DFT results

## Cu2HgGeTeS3 in #8, point defect Ni_Cu
the study of a defect (r2SCAN, against HSE06's band edges) results
defect's formation energy in mid-gap, under the growth that favours it: 0.53 eV

## LiMnVO4 in #63, (010)-oriented surface
r2SCAN+U results
adsorption energy of H on an anion: 0.04 eV

## Pd6PtIn in #12, (31-2)-oriented surface
r2SCAN results
surface energy: 1.46 J/m²

## Sc3Mg2Tc in #164, (10-12)-oriented surface
r2SCAN+rVV10 results
surface energy: 1.39 J/m²

## Mo2S3 in P21/m
r2SCAN+rVV10 results
bulk modulus: 112 GPa

## orthorhombic YVO3, (121)-oriented surface
PET-MAD, on structures that it relaxed and DFT didn't results
remark: on (121), O next to V and Y, H to O
energy of H2O's fragments side by side by a learned potential, which relaxed the structures: -0.94 eV

## Li4CuAgGe2 in #166, (0001)-oriented surface
r2SCAN+rVV10 results
surface energy: 0.59 J/m²

## WTe3O12 in #167
HSE06 results
calculated band gap: 3.78 eV